NbN (space group P-6m2), Ti impurity, rich limits from the elemental reference phases or the onset of spontaneous vacancy formation, neglecting secondary compound phases by optB86b-vdW on r2SCAN geometries (remark: the same calculation in r2SCAN missed its lab check) -> activation energy for Nb-vacancy-mediated diffusion at equilibrium under Nb-rich conditions, referenced to the most stable site 6.53 eV, activation energy for Nb-vacancy-mediated diffusion at equilibrium under N-rich conditions, referenced to the most stable site 3.86 eV
monoclinic P21/c ZrO$_2$ co-doped with Sc (6.25%) and W (3.12%) on the cation sublattice, zero pressure, one Zr$_{29}$Sc$_2$WO$_{64}$ SQS by LDA -> mean static dielectric constant at fixed strain 19.9, smallest eigenvalue of the static ε$_r$ tensor at zero strain change 16.1, intermediate principal static κ at fixed strain 20.7, largest principal static dielectric constant at fixed strain 22.8
oxygen interstitial near the heterointerface of an amorphous Hf$_{0.5}$Zr$_{0.5}$O$_2$ film on amorphous SiO$_2$, host a-Hf$_{0.5}$Zr$_{0.5}$O$_2$, depth from interface 2: 5.8 Å, bonded neighbors: 2 O at q = +2, 1 Hf and 2 Zr at q = -2 by TASK (remark: one site in one model; its depth differs with its charge; the same calculation in HSE06 missed its lab check) -> effective correlation energy U for defect charge q = +1 0.49 eV, effective correlation energy U for defect charge q = 0 0.52 eV
Re substituting for W in amorphous W$_{39}$Si$_{23}$N$_{38}$, site average by r2SCAN (remark: not checked against measurements; a learned potential made the glass) -> E$_{sub}$ with μ_Re and μ_W set to the bulk elements 0.32 eV
Pd at the [1-10] Σ19 (116) symmetric tilt grain boundary in bcc Mo, Γ = 1/0.61 atoms/nm² by RPBE (remark: only its sign in r2SCAN was checked against measurements) -> ΔW$_{sep}$ per solute atom (Rice-Wang), as-cleaved solute site, negative for embrittlement -0.69 eV
p(2×2)-O on Ru(0001) at a quarter monolayer in hcp hollows, band of the rock of CH3 bonded to Si (mixed with the antisymmetric Si-C stretch of CH3 bonded to Si; the 3rd highest in wavenumber of 3 such; 3 modes per cell) at the reacting site after the step SiMe3(NMe2) → SiMe3* + NMe2*, cell area 1.0 nm² by r2SCAN+rVV10 (remark: not checked against measurements; the product may have lower forms) -> IR intensity per cell with the field normal to the surface 0.0 km/mol
Ir (space group Fm-3m), (111) cleavage through a layer of substitutional Be on Ir sites, Be coverage 3.91 atoms nm⁻² or 1 per 4 primitive 1×1 cells, no net cell charge, cleavage through a 2.22 Å interlayer gap by r2SCAN+rVV10 on r2SCAN geometries (remark: not checked against measurements) -> energy per unit cross-sectional area to cleave into two relaxed surfaces 5.95 J m-2
amorphous In-Zn-O with In:Zn = 5:1, O atom (neighbours In at 2.05 Å (which has 4 O), In at 2.15 Å (5 O), In at 2.25 Å (5 O), In at 2.38 Å (6 O); 2.63 Å from the defect) at an O vacancy (charge +2; the missing O was bonded to 2 In and 2 Zn; nearest metals Zn at 2.3 Å, In at 2.4 Å, In at 2.4 Å, Zn at 2.7 Å and In at 3.8 Å), spectral broadening 1 eV, measured ZnO peak used as the energy calibration standard by r2SCAN with half a core hole (remark: not checked against measurements; a learned potential made the glass) -> σ$_{peak}$ (O K-edge absorption, 1st of 3 peaks) 1.07 Mb, σ$_{peak}$ (O K-edge, 2nd of 3 peaks) 0.66 Mb, O K-edge XAS peak height (absolute cross section, 3rd of 3 peaks) 0.73 Mb
Ge(100)-(2×1)-H with singly H-terminated dimer atoms, reaction Ge-H* + MgCp2 → Ge-Mg(C5H5)* + CpH (ligand exchange on a hydrogen-ended surface), 1.28 nm² surface cell by r2SCAN+rVV10 -> d(H–C) at the TS (bond formed) 1.44 Å, d(Mg–Ge) at the TS (bond formed) 2.98 Å, transition-state interatomic distance of the Ge–H bond broken in the reaction 1.83 Å, TS bond length r(Mg–C), shortest of 5 bonds broken in the reaction 2.38 Å, length of the longest of 5 scissile Mg–C bonds in the TS geometry 2.70 Å, lower limit of the transition-state imaginary frequency 760 1/cm
atomic H adsorbed on Al-terminated θ-CuAl2(001) precovered with 10.9 H per nm², surface cell area 1.83 nm² by RPBE//rev-vdW-DF2 (remark: the same calculation in rev-vdW-DF2 missed its lab check on clean surfaces; the clean surface's cell may differ in width) -> adsorption energy difference from the bare surface (positive if weaker) 0.30 eV
non-crystalline In–Ga–Zn oxide with [In]:[Ga]:[Zn] = 3:1:2, O atom (bonded to 1 In and 2 Ga; 3.93 Å from the defect) at an O vacancy holding one H (charge -1; as H on metal; the missing O was bonded to 3 In; nearest metals In at 1.9 Å, In at 2.2 Å, In at 2.2 Å, Zn at 3.5 Å and Zn at 3.5 Å) by HSE06 on r2SCAN geometries (remark: such values missed their lab check; a learned potential made the glass; it may ionize in a larger cell; metals trap two of the electrons, and in HSE06 such forms are almost never as stable as charge +1; includes a lasting rearrangement of the glass) -> ¹⁷O QCC (C_Q) 4.87 MHz
amorphous In-Ga oxide (In:Ga = 3:1), O atom (bonded to 4 In; 2.51 Å from the defect) at interstitial H (charge -1; as H on metal; nearest metals In at 1.8 Å, In at 1.9 Å, In at 3.0 Å, In at 3.1 Å and In at 3.1 Å) by r2SCAN (remark: not checked against measurements; a learned potential made the glass; usually not the lowest form at this charge; without the cell's charged background, about 0.2 eV higher per unit of positive charge; with the core hole its sign may differ) -> initial-state O 1s binding energy relative to the average for oxygen in the defect-free film -0.28 eV, initial-state ΔBE(O 1s) vs. the same atom without the defect -0.29 eV
ZrSiO4 (space group I41/amd), interstitial Au by HSE06 (remark: the guest may have taken a host atom's site) -> d$_{min}$(Au–Si), q = -1 2.29 Å
Si2H6 adsorbed on bare In0.5Ga0.5As(110), coverage 0.69 per nm², intact by HSE06-D3//r2SCAN+rVV10 (remark: the same calculation in r2SCAN+rVV10 missed its lab check; the alloy is an ordered stand-in) -> adsorption energy, defined as E(adsorbate/surface) − E(surface) − E(free adsorbate) -0.80 eV
one Cl2 molecule on free-standing graphene with a six-atom hole (one ring), dissociated and chemisorbed by r2SCAN+rVV10 (remark: one such state, which may not be the lowest) -> total magnetic moment 0.00 μB, largest antiparallel atomic moment, magnitude in the PAW sphere 0.55 μB, largest absolute atomic moment inside the PAW augmentation sphere 0.55 μB
non-crystalline InGaZnO$_4$ formed by cooling at 270 kelvin per picosecond, O atom (neighbours Ga at 1.88 Å (which has 5 O), In at 2.01 Å (5 O), In at 2.09 Å (6 O)), no defects, quench no. 8, restructured to lower energy, spectral broadening 1 eV, energy calibration based on the experimental peak position of ZnO by LAK with a full core hole on r2SCAN geometries (remark: such values missed their lab check; a learned potential made the glass) -> O K-edge XANES onset energy at σ = 0.25 Mb 531.15 eV, O K-edge absorption centroid position in the 528–548 eV window 538.73 eV, O K-edge NEXAFS peak position (1st of 4) 532.3 eV, O K-edge photoabsorption peak location (no. 2 of 4) 534.8 eV, E$_{peak}$ (O K-edge absorption, peak 3 of 4) 538.5 eV, energy of the 4th of 4 peaks in the oxygen K-edge X-ray absorption spectrum 545.3 eV
α-cristobalite SiO$_2$(101) terminated by 4.9 non-geminal single silanol groups per nm², reaction O-Ti(C5H5)(NMe2)2* + O3 → O-Ti(NMe2)2(C5H5O3)* (oxidant's insertion; following O-H* + TiCp(NMe2)3 → O-Ti(C5H5)(NMe2)2* + HNMe2; the grafted Ti is bonded to one O of the surface), 1.63 nm² surface cell by HSE06-D3(BJ)//r2SCAN+rVV10 (remark: not checked against measurements; a higher saddle may lie on the way; one determinant describes ozone poorly) -> E$_{TS}$ relative to separated reactants 0.10 eV, energy barrier of the reverse step 1.09 eV
restructured form of adsorbate-free C54-TiSi$_2$(001) after adsorbing 5.1 N per nm², 1.57 nm² surface cell by RPBE//r2SCAN+rVV10 (remark: a rebuilt layer, which a real surface needn't reach) -> φ 4.31 eV, work function change relative to the unmodified surface 0.01 eV
subsurface H interstitial at the Si-terminated PtSi(011) surface, axes b < a < c, weakest-bound atom of a 10.1 H atoms/nm² adlayer (8 per cell), rest left on the surface, most stable site 2.37–4.73 Å below the surface by rev-vdW-DF2 -> lowest of the three vibrational frequencies of H (host atoms fixed) 381 1/cm, H vibrational frequency (second highest of three modes, frozen lattice) 628 1/cm, vibrational wavenumber of H in the frozen host (highest of its three modes) 1550 1/cm
the gas-phase oxidative addition Ir(acac)(cod) + SiH2Cl2 → IrH(SiHCl2)(acac)(cod), acac: acetylacetonate, cod: 1,5-cyclooctadiene by ωB97X-D3(BJ) -> reaction entropy change ΔS at 298 K and a pressure of 1 bar -180.4 J/(mol K), zero-point energy correction to the reaction enthalpy 7.7 kJ mol⁻¹
amorphous In-Ga-Zn oxide (In:Ga:Zn = 1:1:4), O atom (bonded to 1 In, 1 Ga and 1 Zn; to 1 In, 1 Ga and 2 Zn without the defect; 2.10 Å from the defect) at an O vacancy with one H 3.8 Å away (charge -1; as H on metal; the missing O was bonded to 1 In, 1 Ga and 2 Zn; the metals nearest to the vacant site are Zn at 1.6 Å, In at 1.6 Å, Zn at 2.1 Å, Zn at 2.4 Å and Ga at 2.9 Å) by r2SCAN (remark: such values missed their lab check; a learned potential made the glass; it may ionize in a larger cell; metals trap two of the electrons, and in HSE06 such forms are almost never as stable as charge +1) -> ¹⁷O QCC (C_Q) 3.41 MHz, electric field gradient asymmetry parameter 0.72
HfO$_2$(-111) (monoclinic, clean surface), F atom (in CF; bonded to C) of reacted CF2 (split into CF (on Hf and O) and F (on Hf)), at a coverage of 0.76/nm² by PBEsol ΔSCF on r2SCAN+rVV10 geometries (remark: not checked against measurements; other products may be lower) -> F 1s binding energy shift relative to F bonded to C in gas-phase CF$_2$ -3.32 eV
non-crystalline In–Ga–Zn oxide with [In]:[Ga]:[Zn] = 5:1:3, O atom (bonded to 4 In; to 3 In without the defect; 3.80 Å from the defect) at interstitial H (charge -1; as a hydroxyl; nearest metals In at 2.5 Å, In at 2.5 Å, Zn at 2.5 Å, In at 2.6 Å and In at 2.7 Å) by r2SCAN (remark: such values missed their lab check; a learned potential made the glass; it may ionize in a larger cell; metals trap two of the electrons, and in HSE06 such forms are almost never as stable as charge +1; includes a lasting rearrangement of the glass) -> ¹⁷O QCC (C_Q) 4.28 MHz, electric field gradient asymmetry parameter 0.13
the reactant complex of the gas-phase reaction Hf(CH3)2Cp2 + HOSiH2OSiH2OH → Hf(OSiH2OSiH2OH)(CH3)Cp2 + CH4, singlet; path: direct proton transfer from the second OH; second reactant: a molecular model of a pair of neighbouring silanols; surface modeled: silica by PW6B95-D3(BJ)//ωB97X-D3(BJ) (remark: not checked against measurements) -> H(298 K) − ΣH(free reactants, 298 K) -32.8 kJ mol⁻¹
hexagonal GaN, pair made of a Cd atom occupying a Ga lattice site and a Zn atom occupying a Ga lattice site ($\mathrm{Cd_{Ga}}$–$\mathrm{Zn_{Ga}}$), charge 0, spin 1, about C1 symmetry, nucleus: Ga with 4 N at 1.90 to 1.95 Å, 3.36 Å from the atom with the most spin by HSE06 (remark: the isotropic part lacks core polarization) -> principal value of A(⁶⁹Ga) closest to zero -44.2 MHz, intermediate-magnitude principal value of the ⁶⁹Ga hyperfine tensor -46.5 MHz, gallium-69 hyperfine parameter along the principal axis of strongest coupling -47.0 MHz
beta-Ga$_2$O$_3$ (space group C2/m), vanadium atom occupying a Ga lattice site, q = +1, S = 1/2, 6-fold coordinated Ga site with a mean O–Ga distance of 2.00 Å, approximate Cs symmetry by PBEsol on HSE06 geometries -> net unpaired spin on all gallium atoms combined 0.03 electrons, net unpaired spin on all oxygen atoms combined 0.01 electrons, net unpaired spin on all vanadium atoms combined 0.96 electrons
the gas-phase protolysis Cu(iPr-amd) + H2O2 → Cu(OOH) + HiPr-amd, HiPr-amd: N,N'-diisopropylacetamidine, iPr-amd: N,N'-diisopropylacetamidinate by collision-limit rate theory on r2SCAN-D4//ωB97X-D3(BJ) (remark: the same calculation in ωB97M-V missed its lab check on rates; no saddle was found, and the real rate may be far lower; the pair may be trapped as a complex) -> log10 of an upper limit on the rate constant (cm³ molecule⁻¹ s⁻¹) at 100 °C in the high-pressure limit -13.2, log10 of an upper limit on the rate constant (cm³ molecule⁻¹ s⁻¹) at 200 °C in the high-pressure limit -12.0, log10 of an upper limit on the rate constant (cm³ molecule⁻¹ s⁻¹) at 300 °C in the high-pressure limit -11.2, log10 of an upper limit on the rate constant (cm³ molecule⁻¹ s⁻¹) at 400 °C in the high-pressure limit -10.7
first intermediate in the aqueous cleavage of the Si-O bond of SiF3-OAl(OH)3⁻ (a cluster model of a silicate of Al) by water (helped by H3PO4), 3 further explicit waters, etchant at 1 mol/L, associative path; at this point: adduct by B3LYP-D4/C-PCM -> d(Si–O) for the bond to the leaving group 1.627 Å
a Ge dangling bond (backed by three Ge) near the interface of GeO2 on Ge(001), 1.5 Å into the Ge from interface 2, total charge 0, reaction: Ge• + NH3 → Ge-NH2 + H by HSE06 (remark: one path at one site in one model; the bonds that change differ from those named; the released atom ends up bonded, not free; not checked against measurements) -> forward reaction barrier 1.37 eV
dissociation of adsorbed SiCl$_4$ into adsorbed SiCl$_3$ and adsorbed Cl on Ni-terminated δ-Ni$_2$Si(100), axes ordered b < a < c, at a PF$_3$ precoverage of 2.9 nm⁻², surface cell area 1.05 nm² by optB88-vdW//rev-vdW-DF2 (remark: the same calculation in rev-vdW-DF2 missed its lab check on clean surfaces' barriers; the layer rearranges into a higher form than its reference, and a lower one may exist; the saddle is mainly another motion than the bond's breaking) -> activation energy (E$_a$) relative to the adsorbed reactant state 0.55 eV, E$_a$,rev (from separately adsorbed products) 1.67 eV
tungsten (110) (clean starting surface, added fluorine coverage 7.1 nm⁻²), recoil ejection of WF from the surface, single trajectory, E$_{recoil}$ = 11.99 eV, whole-group kick of WF (shared ligands counted) outward along the normal, 10 W-W + 1 W-F + 1 F-W anchoring bonds, W depth 1.55 Å below the highest atom, 0.85 nm² cell at 0 K by r2SCAN molecular dynamics -> force pulling the WF fragment back toward the surface at 180.44 fs 1.35 eV/Å, force pulling the WF fragment back toward the surface at 249.09 fs 0.64 eV/Å
a free-standing (110) film of 2 cation layers cut from rutile (P42/mnm) SnO2, bare by one-shot HSE06 on r2SCAN+rVV10 orbitals and geometries (remark: this method missed its lab check; the k-mesh can miss a band edge) -> ionization energy from the bulk VBM averaged over both surfaces 9.20 eV